Calculations on the aqueous cleavage of the Si-O bond of SiH(OH)2-OSiH3 (a cluster model of hydrogen silsesquioxane) by H3PO4 (3 further explicit waters, etchant at 1 mol/L, associative path) with r2SCAN-D4/SMD//B3LYP-D4 (remark: this method missed its lab check; the change with temperature is unreliable) yield a log10 of the Eyring rate per bond in s⁻¹ (80 °C, 1 mol/L of etchant) of 1.4 and a log10 of the Eyring rate per bond in s⁻¹ (160 °C, 1 mol/L of etchant) of 1.7.
Calculations on the aqueous cleavage of the Si-O bond of Si(CH2SiH3)(OH)2-OSiH3 (a cluster model of a low-k film or a silane's monolayer) by water (3 further explicit waters, in pure water, associative path) with LC-ωPBE-D3(BJ)/SMD//B3LYP-D4 (remark: this method missed its lab check; the change with temperature is unreliable) yield a log10 of the Eyring rate per bond in s⁻¹ (80 °C, in pure water) of -3.9 and a log10 of the Eyring rate per bond in s⁻¹ (160 °C, in pure water) of -2.7.
With LC-ωPBE-D3(BJ)/SMD//B3LYP-D4, we obtain for the HF-aided reaction of Si(OH)3-N(SiH3)2 (SiN cluster model) with liquid water to break the Si-N bond (explicit solvation by 3 further H2O, 1 mol dm⁻³ etchant, by an associative mechanism) (remark: this method missed its lab check; the change with temperature is unreliable; ωB97M-V's Si-N barriers are far below those from measured etch rates) a log10 of the Eyring rate per bond in s⁻¹ (80 °C, 1 mol/L of etchant) of -1.4.
Calculations on the aqueous cleavage of the Si-N bond of Si(NH2)F2-N(SiH3)2 (a cluster model of silicon nitride) by HF with H3O⁺ (3 further explicit waters, etchant at 1 mol/L, its parts already together, associative path) with ωB97M-V/C-PCM//B3LYP-D4 (remark: this method missed its lab check; the change with temperature is unreliable; probably overstates the barrier, as another protonated group would leave first; ωB97M-V's Si-N barriers are far below those from measured etch rates) yield a log10 of the Eyring rate per bond in s⁻¹ (80 °C, 1 mol/L of preassociated etchant) of 5.3.
With DLPNO-CCSD(T)/CBS//B3LYP-D4 plus ωB97M-V/SMD solvation, we obtain for the aqueous cleavage of the Si-F bond of Si(OSiH3)(OH)2-F (a cluster model of fluorinated SiO2) by water (extra explicit H2O: 3, medium: pure water, mechanism: associative) (remark: this method missed its lab check; the change with temperature is unreliable) a log10 of the Eyring rate per bond in s⁻¹ (80 °C, in pure water) of -1.1 and a log10 of the Eyring rate per bond in s⁻¹ (160 °C, in pure water) of -0.2.
With ωB97M-V/C-PCM//B3LYP-D4, we obtain for the reaction of Si(NH2)3-NH2 (Si3N4 cluster model) with two HF in water to break the Si–N bond (reactants plus 3 explicit H2O, preformed etchant complex conc. 1 M, associative mechanism) (remark: this method missed its lab check; the change with temperature is unreliable; ωB97M-V's Si-N barriers are far below those from measured etch rates) a log10 of the Eyring rate per bond in s⁻¹ (80 °C, 1 mol/L of preassociated etchant) of 8.3.
Calculations on Si–O bond cleavage in the low-k organosilicate cluster model Si(CH3)(OH)2–OSiH3 by OH⁻ with N(CH3)4⁺ in aqueous solution (reactants plus 3 explicit H2O, preformed etchant complex conc. 1 M, associative mechanism) with LC-ωPBE-D3(BJ)/SMD//B3LYP-D4 (remark: this method missed its lab check; the change with temperature is unreliable) yield a log10 of the Eyring rate per bond in s⁻¹ (80 °C, 1 mol/L of preassociated etchant) of 2.8.
Calculations on the aqueous Sc(OH)2(H2O)-OSc(OH)2(H2O) + HCl reaction (Sc–O cleavage, Sc2O3 cluster model) (microsolvated by 3 additional H2O, c(preassociated etchant) = 1 mol/L, entering ligand first adds to the metal center) with ωB97M-V/C-PCM//B3LYP-D4 (remark: this method missed its lab check; the change with temperature is unreliable; the metal has fewer neighbors than in many solids, so may react far more easily than its film; the metal may hold too few waters; ωB97M-V's barriers on metals are below measured ones; forms with a further bridge, which can be much lower, were left out) yield a log10 of the Eyring rate per bond in s⁻¹ (80 °C, 1 mol/L of preassociated etchant) of 0.3.
Calculations on the breaking of the silicon-silicon bond in SiH2(OH)-SiH2OH (a molecular model of silicon) by the OH⁻ ion in water (explicit solvation by 3 further H2O, 1 mol dm⁻³ etchant, by an associative mechanism) with LC-ωPBE-D3(BJ)/SMD//B3LYP-D4 (remark: this method missed its lab check; the change with temperature is unreliable) yield a log10 of the Eyring rate per bond in s⁻¹ (80 °C, 1 mol/L of etchant) of 3.8.
With LC-ωPBE-D3(BJ)/SMD//B3LYP-D4, we obtain for the aqueous cleavage of the Si-C bond of Si(CH3)3-CH3 (a cluster model of a low-k organosilicate) by OH⁻ (3 further explicit waters, etchant at 1 mol/L, direct path with no adduct) (remark: this method missed its lab check; the change with temperature is unreliable; B3LYP-D4 and ωB97M-V disagree, so the saddle may be misplaced) a log10 of the Eyring rate per bond in s⁻¹ (80 °C, 1 mol/L of etchant) of -17.0.
Calculations on zirconium–oxygen bond rupture by H2O2 in water, with the oxygen–oxygen bond preserved, for the Zr(OH)3–OSi(OH)3 cluster representing zirconium silicate (extra explicit waters: 3, etchant: 1 M, path: new group binds to the metal first) with PBE0-D3(BJ)/SMD//B3LYP-D4 (remark: this method missed its lab check; the change with temperature is unreliable; the metal has fewer neighbors than in many solids, so may react far more easily than its film; the metal may hold too few waters; ωB97M-V's barriers on metals are below measured ones; forms with a further bridge, which can be much lower, were left out) yield a log10 of the Eyring rate per bond in s⁻¹ (80 °C, 1 mol/L of etchant) of 7.1.
With ωB97M-V/C-PCM//B3LYP-D4, we obtain for F⁻-mediated splitting of GeF3-SiH3 (SiGe model cluster) at its Ge–Si bond under aqueous conditions (explicit solvation by 3 further H2O, 1 mol dm⁻³ etchant, by an associative mechanism) (remark: this method missed its lab check; the change with temperature is unreliable; ωB97M-V's barriers for Ge and SiGe are far above those from measured etch rates) a log10 of the Eyring rate per bond in s⁻¹ (80 °C, 1 mol/L of etchant) of -10.6.
Calculations on the wet-etch step in which H3PO4 in water breaks the Ge-O bond of Ge(OH)2F-OSiH3 (cluster model of the oxide formed on SiGe) (explicit solvation by 3 further H2O, 1 mol dm⁻³ etchant, by an associative mechanism) with LC-ωPBE-D3(BJ)/SMD//B3LYP-D4 (remark: this method missed its lab check; the change with temperature is unreliable) yield a log10 of the Eyring rate per bond in s⁻¹ (80 °C, 1 mol/L of etchant) of 3.8 and a log10 of the Eyring rate per bond in s⁻¹ (160 °C, 1 mol/L of etchant) of 3.4.
Calculations on B–O bond scission by HF(aq) in the B(OH)2-OSi(OH)3 cluster model of borosilicate glass (explicit solvation by 3 further H2O, 1 mol dm⁻³ etchant, by an associative mechanism) with r2SCAN-D4/SMD//B3LYP-D4 (remark: this method missed its lab check; the change with temperature is unreliable) yield a log10 of the Eyring rate per bond in s⁻¹ (80 °C, 1 mol/L of etchant) of 5.2.
With ωB97M-V/C-PCM//B3LYP-D4, we obtain for the aqueous cleavage of the Ta-N bond of TaO(OH)2-NHTaO(OH)2 (a cluster model of the oxidised surface of a nitride of Ta) by HO2⁻ (keeping its O-O bond) (3 further explicit waters, etchant at 1 mol/L, a path on which the metal first binds the new group) (remark: this method missed its lab check; the change with temperature is unreliable; a lower path may exist; the metal has fewer neighbors than in many solids, so may react far more easily than its film; the metal may hold too few waters; ωB97M-V's barriers on metals are below measured ones; forms with a further bridge, which can be much lower, were left out) a log10 of the Eyring rate per bond in s⁻¹ (80 °C, 1 mol/L of etchant) of 3.3.
Calculations on Si–Si bond oxidation by H2O2 in the presence of HCl in water (SiH(SiH3)2-SiH3 cluster model of Si) (3 additional explicit water molecules, 1 M preassociated etchant, single-step oxidation) with ωB97M-V/C-PCM//B3LYP-D4 (remark: this method missed its lab check; the change with temperature is unreliable) yield a log10 of the Eyring rate per bond in s⁻¹ (80 °C, 1 mol/L of preassociated etchant) of -9.6.
With LC-ωPBE-D3(BJ)/SMD//B3LYP-D4, we obtain for the aqueous-phase attack of the OH⁻ ion that cleaves the Si–N bond of SiF3-NH2 (a cluster representing silicon nitride) (explicit solvation by 3 further H2O, 1 mol dm⁻³ etchant, by an associative mechanism) (remark: this method missed its lab check; the change with temperature is unreliable; ωB97M-V's Si-N barriers are far below those from measured etch rates) a log10 of the Eyring rate per bond in s⁻¹ (80 °C, 1 mol/L of etchant) of 4.6.
With LC-ωPBE-D3(BJ)/SMD//B3LYP-D4, we obtain for Ge-Ge bond cleavage in Ge(GeH3)2F-GeH3 (a cluster model of germanium) by HF2⁻ in aqueous solution (explicit solvation by 3 further H2O, 1 mol dm⁻³ etchant, by an associative mechanism) (remark: this method missed its lab check; the change with temperature is unreliable; ωB97M-V's barriers for Ge and SiGe are far above those from measured etch rates) a log10 of the Eyring rate per bond in s⁻¹ (80 °C, 1 mol/L of etchant) of -10.2.
Calculations on the aqueous cleavage of the Si-B bond of Si(OH)3-BH3⁻ (a cluster model of boron-doped silicon) by HF2⁻ (direct mechanism with no adduct intermediate, 3 additional explicit waters, etchant concentration 1 mol/L) with LC-ωPBE-D3(BJ)/SMD//B3LYP-D4 (remark: this method missed its lab check; the change with temperature is unreliable; continuum solvation is poor at so high a charge) yield a log10 of the Eyring rate per bond in s⁻¹ (80 °C, 1 mol/L of etchant) of -4.2.
Calculations on the aqueous SiH3-Cl + HF2⁻ reaction (Si-Cl bond broken) (explicit solvation by 3 further H2O, 1 mol dm⁻³ etchant, by an associative mechanism) with r2SCAN-D4/SMD//B3LYP-D4 (remark: this method missed its lab check; the change with temperature is unreliable; rough, as its top isn't a saddle) yield a log10 of the Eyring rate per bond in s⁻¹ (80 °C, 1 mol/L of etchant) of 8.2.
Calculations on H2SO4-facilitated water attack on cluster-modeled SiO2 (Si(OH)2F-OSiH3) with Si-O bond rupture in an aqueous medium (reactants plus 3 explicit H2O, preformed etchant complex conc. 1 M, associative mechanism) with PBE0-D3(BJ)/SMD//B3LYP-D4 (remark: this method missed its lab check; the change with temperature is unreliable) yield a log10 of the Eyring rate per bond in s⁻¹ (80 °C, 1 mol/L of preassociated etchant) of 1.3 and a log10 of the Eyring rate per bond in s⁻¹ (160 °C, 1 mol/L of preassociated etchant) of 1.5.
With LC-ωPBE-D3(BJ)/SMD//B3LYP-D4, we obtain for the aqueous cleavage of the Si-O bond of Si(OSiH3)F2-OSiH3 (a cluster model of SiO2) by HF with acetic acid (3 further explicit waters, etchant at 1 mol/L, its parts already together, associative path) (remark: this method missed its lab check; the change with temperature is unreliable) a log10 of the Eyring rate per bond in s⁻¹ (80 °C, 1 mol/L of preassociated etchant) of 5.1.
With r2SCAN-D4/SMD//B3LYP-D4, we obtain for breaking of the Si–O bond in the SiO2 model compound SiF3-OSi(OH)3 by the HO2⁻ ion (its O–O bond remaining unbroken) under aqueous conditions (explicit solvation by 3 further H2O, 1 mol dm⁻³ etchant, by an associative mechanism) (remark: this method missed its lab check; the change with temperature is unreliable) a log10 of the Eyring rate per bond in s⁻¹ (80 °C, 1 mol/L of etchant) of 5.3.
With r2SCAN-D4/SMD//B3LYP-D4, we obtain for the aqueous cleavage of the Ga-O bond of Ga(OH)2(H2O)-OZn(OH)(H2O)2 (a cluster model of an oxide of In, Ga, Zn or Sn, such as IGZO or ITO) by HF2⁻ (extra explicit waters: 3, etchant: 1 M, path: new group binds to the metal first) (remark: this method missed its lab check; the change with temperature is unreliable; the metal has fewer neighbors than in many solids, so may react far more easily than its film; the metal may hold too few waters; ωB97M-V's barriers on metals are below measured ones; forms with a further bridge, which can be much lower, were left out) a log10 of the Eyring rate per bond in s⁻¹ (80 °C, 1 mol/L of etchant) of 8.5.